Calculated properties

crystal & space group & case & theory & remark & result \\
\hline
amorphous In-Ga oxide (In:Ga = 1:2) & - & Ga atom (bonded to 5 O at 1.85 to 2.08 Å), defect-free, quenched sample 4 & LAK on r2SCAN geometries & such values missed their lab check; a learned potential made the glass & nuclear quadrupole coupling constant C_Q of ⁷¹Ga -11.5 MHz \\
an O vacancy near the interface of amorphous Al2O3 on β-Ga2O3(-201) & - & 0.7 Å into the amorphous Al2O3 from interface 2, total charge +2, reaction: H in the O vacancy + H on a nearby anion → the vacancy + H2 & r2SCAN + transition-state theory with a kT/h prefactor & one path at one site in one model; the reactants have a lower arrangement; not checked against measurements & log10 of the ZPE-corrected forward rate constant in s⁻¹ at 125 °C 8.9; log10 of the ZPE-corrected forward rate constant in s⁻¹ at 400 °C 10.8 \\
P/Au(111) (single adatom) & - & - & RPBE & the same calculation in r2SCAN+rVV10 missed its lab check on barriers & adatom migration barrier for hopping in the most favorable direction 0.358 eV \\
(-111)-oriented monoclinic ZrO$_2$ after surface hydroxylation (4.5 × 10¹⁴ OH/cm² in bridging sites) & - & surface Zr atom (bonded to 6 O and H; 1.8 Å below the adsorbate-free surface's top heavy atom) beside intact adsorbed SiH2(NHtBu)2, coverage 0.75 per nm² & HSE06 ΔSCF on r2SCAN+rVV10 geometries & its lab check passed, but had no case like this; a bond of the surface opens; less sure for a transition metal in a compound & ΔE$_B$(Zr 3d5/2) relative to the substrate line 0.05 eV \\
monoclinic HfO$_2$ & P2$_1$/c & Sr replacing Hf paired with Si replacing Hf (Sr$_\text{Hf}$–Si$_\text{Hf}$), charge -1, spin 1/2, about C1 symmetry, nucleus: Si with 5 O at 1.67 to 1.84 Å, part of the defect, 3.0 Å from the atom with the most spin & DD-PBE0 on HSE06 geometries & this charge is never the stable one & N↑ − N↓ in the atom's Voronoi cell -0.003 electrons \\
diamond(111), with one H on each top C atom, after replacing 18.3 H per nm² by F & - & removal of one surface atom as CF(g), 0.88 nm² cell & rev-vdW-DF2//r2SCAN+rVV10 & not checked against measurements; an upper bound & energy of removal at the most favourable site found, using surface ligands where any are needed 9.06 eV \\
N_O defect near the interface between amorphous HfO$_2$ and the amorphous In$_3$GaZn$_2$O$_8$ beneath it & - & 6.4 Å into the amorphous In3GaZn2O8 from interface 1 & HSE06 hybrid DFT & one site in one model; the glass itself may hold the carrier; includes a wider rearrangement of the stack; its depth differs with its charge; this method missed its lab check & thermodynamic charge-state transition energy (+4/+2) measured from the valence band top of amorphous In$_3$GaZn$_2$O$_8$ 1.34 eV \\
amorphous In-Zn oxide (In:Zn = 1:3) & - & Zn atom (bonded to 4 O; to 5 O without the defect; 2.99 Å from the defect) at interstitial H (charge +1; as a hydroxyl; nearest metals Zn at 2.4 Å, In at 2.5 Å, Zn at 2.5 Å, In at 2.6 Å and Zn at 3.0 Å) & r2SCAN meta-GGA & not checked against measurements; a learned potential made the glass; without the cell's charged background, about 0.2 eV higher per unit of positive charge; with the core hole its sign may differ & ΔE$_B$(Zn 1s, initial state) with respect to the pristine-film Zn average -0.07 eV; initial-state Zn 1s core-level binding energy shift relative to the same atom in the defect-free structure -0.11 eV \\
a-InGaO (In:Ga = 1:5) & - & O atom (bonded to 1 In and 2 Ga; 3.88 Å from the defect) at interstitial H (charge +1; as a hydroxyl; nearest metals Ga at 2.4 Å, Ga at 2.5 Å, In at 2.5 Å, Ga at 2.7 Å and Ga at 3.3 Å) & r2SCAN meta-GGA & not checked against measurements; a learned potential made the glass; without the cell's charged background, about 0.2 eV higher per unit of positive charge; with the core hole its sign may differ & ΔE$_B$(O 1s, initial state) with respect to the pristine-film O average -0.09 eV; initial-state O 1s core-level binding energy shift relative to the same atom in the defect-free structure 0.10 eV \\
bare Mo(110) & - & ordered monolayer of the carboxylic acid C12H25NO2 (R-COOH → RCOO* + ½ H2, R = 11-aminoundecyl), 4.77 molecules per nm², 1 per cell & rev-vdW-DF2 & this kind of calculation missed its lab check; such tilts were far too large; a carboxylate has bent over, and binds through its carbon too & cant angle of the chains from the surface normal 35 deg \\
a free-standing (100) film of 6 cation layers cut from antipolar orthorhombic (Pbca) Hf0.5Zr0.5O2 & - & indexed on a 10.0 × 5.2 × 5.1 Å cell, Hf and Zr in alternate planes, with 1 HF taken up on each face per 27 Å² cell & r2SCAN on r2SCAN+rVV10 geometries & not checked against measurements; sensitive to the arrangement of H & size of the vacuum-level shift from one face to the other 0.02 eV \\
HfSiO4 & I41/amd & P on Si's site next to a vacancy of Si, charge 0, spin 1/2, about C1 symmetry, nucleus: Si with 4 O at 1.62 to 1.63 Å, 2.9 Å from the atom with the most spin & r2SCAN on HSE06 geometries & - & N↑ − N↓ in the atom's Voronoi cell 0.000 electrons \\
Ru substituting for Si at the (131) twin boundary in C54 TiSi2 & - & 1.37 solute atoms per nm², with a the shortest axis and c the longest & RPBE & not checked against measurements & segregation energy at the most favourable site relative to the corresponding bulk TiSi$_2$ site, negative if bound -1.34 eV \\
gaseous ZnCl(OMe) & - & name: chloro(methoxo)zinc & binary-encounter-Bethe (BEB) theory on G0W0 levels//ωB97X-D3(BJ) & this method missed its lab check & peak electron-impact TICS 10.9 Å² \\
rock-salt PbSe & Fm-3m & interstitial B & HSE06 hybrid DFT & - & closest boron–selenium distance, charge state +3 2.10 angstrom; closest boron–selenium distance, charge state +1 2.06 angstrom \\
In$_2$O$_3$ with an amorphous structure & - & O atom (bonded to 3 In; 3.34 Å from the defect) at an O vacancy (charge 0; the missing O was bonded to 4 In; nearest metals In at 2.0 Å, In at 2.2 Å, In at 2.5 Å, In at 2.5 Å and In at 3.4 Å) & r2SCAN meta-GGA & not checked against measurements; a learned potential made the glass; it may ionize in a larger cell; with the core hole its sign may differ & ΔE$_B$(O 1s, initial state) with respect to the pristine-film O average -0.19 eV; initial-state O 1s core-level binding energy shift relative to the same atom in the defect-free structure 0.41 eV \\
orthorhombic ordered Mg$_{0.5}$Zn$_{0.5}$O & Pmc2$_1$ & Pt replacing Mg (Pt$_\text{Mg}$), an ordered alloy & DD-RSH-CAM & - & closest platinum–oxygen distance, charge state +3 1.87 angstrom; off-center displacement of Pt (charge state +3) 0.33 angstrom; closest platinum–oxygen distance, charge state +2 1.99 angstrom; off-center displacement of Pt (charge state +2) 0.29 angstrom; closest platinum–oxygen distance, charge state +1 2.05 angstrom; off-center displacement of Pt (charge state +1) 0.01 angstrom \\
clean Ni(111) & - & surface Ni atom (bonded to H and 9 Ni; level with the adsorbate-free surface's top heavy atom; one of 2 alike) beside the adsorbed product of the step N2H4 → NHNH2* + H* (N2H4 dissociates at a bond to H), coverage 1.20 per nm² & RPBE ΔSCF on r2SCAN+rVV10 geometries & the product may have lower forms; about the mean of a spin-split line & ΔE$_B$(Ni 2p3/2) relative to the substrate line -0.19 eV \\
a-Al$_2$O$_3$ on a-In$_3$GaZn$_2$O$_8$ & - & O atom (bonded to 1 Zn at 1.95 Å and 2 In at 2.07 Å; 5.7 Å from the defect's centre; 6.8 Å into the amorphous In3GaZn2O8 from the interface) at an O vacancy (charge 0; 6.8 Å into the amorphous In3GaZn2O8 from the interface) in a stack & HSE06 ΔSCF & atoms' shifts narrowly missed their lab check; one small model of the interface; includes a wider rearrangement of the stack; atoms move off their sites & O 1s core-level shift with respect to the mean binding energy in the interior of a-In$_3$GaZn$_2$O$_8$ without the defect -1.31 eV \\
α-cristobalite SiO2(101) with 4.9 single silanols per nm² & - & band of the skeletal bend at CH bonded to two C and Hf (the lower in wavenumber of 2 such; 2 modes per cell) at the reacting site before the step O-Hf(C5H5)(NMe2)(OH)* + H2O → O-Hf(C5H5)(OH)2* + HNMe2 (earlier: HfCp(NMe2)3 binds at O-H and loses NMe2 as HNMe2, then H2O replaces the grafted group's NMe2 with OH, releasing HNMe2), 1.6 nm² cell & DFT (PBEsol) & not checked against measurements; rough, from few k-points & in-plane IR intensity per cell (x + y) 2.6 km/mol \\
Si$_{0.5}$Ge$_{0.5}$(100)-(2 × 1) with singly H-capped dimer atoms and 4.9 × 10¹⁴ cm⁻² of H replaced by F & - & recoil ejection of F from the surface, kick along the outward normal to the F atom, which has 1 F-Si bond to the surface and is outermost, 1.22 nm² cell at 0 K, one trajectory after a recoil of 5.167 eV, the departing fragment being the kicked atoms with any ligands that hung on them, less any that have broken away & r2SCAN molecular dynamics & may be off, as the trajectory didn't conserve energy well & M$_{frag}$ (atomic spheres) at 7.72 fs 0.00 Bohr magnetons; M$_{frag}$ (atomic spheres) at 16.59 fs 0.00 Bohr magnetons; M$_{frag}$ (atomic spheres) at 48.09 fs 0.03 Bohr magnetons; M$_{frag}$ (atomic spheres) at 67.59 fs 0.06 Bohr magnetons; M$_{frag}$ (atomic spheres) at 193.59 fs 0.08 Bohr magnetons \\
amorphous InGaZnO$_4$ quenched at 3 K/ps & - & O atom (neighbours Ga at 1.82 Å (which has 4 O), Ga at 2.07 Å (4 O), In at 2.12 Å (6 O); 3.53 Å from the defect) at an O vacancy holding one H (charge -1; as H on metal; the missing O was bonded to 1 In, 1 Ga and 2 Zn; nearest metals Zn at 1.3 Å, Ga at 1.9 Å, Zn at 1.9 Å, In at 2.6 Å and Ga at 3.2 Å) & r2SCAN meta-GGA & such values missed their lab check; a learned potential made the glass; it may ionize in a larger cell; metals trap two of the electrons, and in HSE06 such forms are almost never as stable as charge +1 & nuclear quadrupole coupling constant C_Q of ¹⁷O 1.70 MHz; EFG asymmetry parameter η 0.15 \\
gaseous SnMe2(OH)2 & - & name: dihydroxodimethyltin & binary-encounter-Bethe (BEB) theory on G0W0 levels//ωB97X-D3(BJ) & not checked against measurements & electron kinetic energy at the ionisation cross-section peak (E$_{peak}$) 76 eV \\
gaseous Ti(NMe2)2 & - & name: bis(dimethylamido)titanium & CCSD(T)//ωB97X-D3(BJ) & not checked against measurements; spin-contaminated & electron affinity (adiabatic) 0.44 eV; vertical detachment energy of the anion 0.47 eV \\
*Ru(CH$_2$CHCHCH$_2$)(CO)$_3$ → *Ru(CH$_2$CHCHCH$_2$)(CO)$_2$ + *CO on Ru(0001) (CO precoverage 7.5 nm⁻²) & - & 1.59 nm² cell & harmonic transition-state theory on RPBE//rev-vdW-DF2 & the saddle has no imaginary mode on a rigid slab; may be too fast, as any rise to the separated fragments isn't counted; the reactant is unbound in this method, so this means little & log10 of the forward rate coefficient in s⁻¹ at 200 °C 13.0; log10 of the forward rate coefficient in s⁻¹ at 300 °C 13.1; log10 of the forward rate coefficient in s⁻¹ at 400 °C 13.1 \\
clean Ir(111) & - & band of the Ir-C stretch of CH2 bonded to C and Ir (mixed with the skeletal bend at CH bonded to two C, Ir and Pt; skeletal bend at C bonded to three C and Pt; one mode per cell) at the reacting site after the step Pt(MeCp)Me3 → C9H15Pt* + H* (Pt(MeCp)Me3 dissociates at a C-H bond of the ring's methyl), 1.0 nm² cell & DFT (PBEsol) & not checked against measurements; the product may have lower forms & IR intensity per cell with the field normal to the surface 9.8 km/mol \\
heavily doped β-Ga$_2$O$_3$ (C2/m) in which Nb occupies 1.67% of the Ga positions (N_Nb = 6.3×10²⁰ cm⁻³) & - & periodic array of neutral dopants, site beside 6 O, at the undoped r2SCAN lattice, site symmetry m, no spin-orbit coupling & TASK on r2SCAN geometries & not checked against measurements; dopant states pin the Fermi level, so the carrier count is an estimate & average position of the lowest majority-spin Nb d state in the conduction band above E$_{VBM}$ 4.61 eV; lower band edge of the lowest majority-channel Nb d resonance in the conduction band with respect to the VBM 4.59 eV; upper band edge of the lowest majority-channel Nb d state in the conduction band relative to the VBM 4.62 eV; occupied fraction of the lowest Nb d-derived majority-spin level inside the conduction band 46 %; Nb character of the lowest majority spin Nb d-derived conduction-band level 76 % \\
a-InZnO (In:Zn = 1:2) & - & H on metal at an O vacancy holding one H (charge +1) & r2SCAN meta-GGA & such values missed their lab check, which had only other elements; a learned potential made the glass; some sites include a lasting rearrangement of the glass & ²H C_Q magnitude (mean of 21 sites) 0.047 MHz; smallest ²H NMR quadrupolar coupling magnitude C_Q in a set of 21 sites 0.028 MHz; magnitude of the ²H NQCC C_Q, highest of 21 sites 0.064 MHz; SD (1σ) of abs(C_Q) for ²H over 21 sites 0.010 MHz; mean ²H abs(C_Q), 4 sites bonded to 1 In and 1 Zn 0.046 MHz; mean ²H abs(C_Q), 4 sites bonded to 1 In and 2 Zn 0.040 MHz \\
dangling bond of N3≡Ga• type near the SiO$_2$ interface with both polar faces of Al$_{0.25}$Ga$_{0.75}$N & - & 0.6 Å into the Al0.25Ga0.75N from interface 1, the metal face, (0001), of Al0.25Ga0.75N against SiO2, total charge 0, reaction: among the atoms of Ga-H + H2O, a step that breaks Ga-H and O-H and forms Ga-O and H-H & HISS & one path at one site in one model; a more direct path may be much lower; not checked against measurements & activation barrier in the forward direction 1.29 eV; reverse barrier 0.07 eV \\
gaseous NbS & - & name: niobium monosulfide & G0W0@ωB97X-D3(BJ)//ωB97X-D3(BJ) & not checked against measurements & E$_B$ of occupied level 1 (numbered from the HOMO, degenerate levels grouped) 7.4 eV; E$_B$ of occupied level 2 (numbered from the HOMO, degenerate levels grouped) 7.5 eV; E$_B$ of occupied level 3 (numbered from the HOMO, degenerate levels grouped) 9.5 eV; E$_B$ of occupied level 4 (numbered from the HOMO, degenerate levels grouped) 10.0 eV; E$_B$ of occupied level 5 (numbered from the HOMO, degenerate levels grouped) 10.3 eV; E$_B$ of occupied level 6 (numbered from the HOMO, degenerate levels grouped) 19.3 eV \\
cubic AlNb$_3$ & Pm-3n & freestanding 0.98 nm (100) film, 7 atomic layers, both faces Al/Nb-terminated & r2SCAN meta-GGA & magnetic here, unlike the bulk, perhaps spuriously; functionals differ widely on its moments & largest atomic moment, m$_{max}$ 0.24 Bohr magnetons; lowest site magnetic moment (largest moment taken as positive) -0.04 Bohr magnetons; signed sum of atomic magnetic moments in the 15-atom cell 0.83 Bohr magnetons \\
amorphous-phase GeSe$_2$ & - & one HCl molecule, at one cell's lowest site, centred 3.35 Å from the nearest atom of the undisturbed glass, closest contact H to Se 2.35 Å, at rest & r2SCAN+rVV10 & a learned potential made the glass & guest harm. vib. freq. (highest, glass fixed) 2520 1/cm; harmonic wavenumber ν̃ of the 2nd highest guest mode in a rigid glass matrix 380 1/cm; 3rd highest harmonic vibrational wavenumber of the guest in the rigid glass 320 1/cm; harmonic vibrational frequency of the guest's 4th highest mode with the glass atoms frozen 100 1/cm; harmonic vibrational frequency of the guest's 5th highest mode with the glass atoms frozen 100 1/cm; harmonic vibrational frequency of the guest's 6th highest mode with the glass atoms frozen 60 1/cm \\